Calculated properties

formula & case & theory & remark & core-level Zr 3d5/2 binding energy (from the vacuum level of the adsorbate-free surface, calibrated to one measured line) [eV] \\
\hline
clean m-ZrO$_{2}$($\bar{1}$11) & surface Zr atom (bonded to 6 O, and to S of the adsorbate; 1.3 Å below the adsorbate-free surface's top heavy atom) beside reacted BuSH (split into C4H9S (on Zr) and H (on O)), coverage = 0.75/nm2 & r2SCAN ΔSCF on r2SCAN+rVV10 geometries & its lab check passed, but had no case like this; its calibration, in a metal, may not carry over; other products may be lower; less sure for a transition metal in a compound & 186.49 \\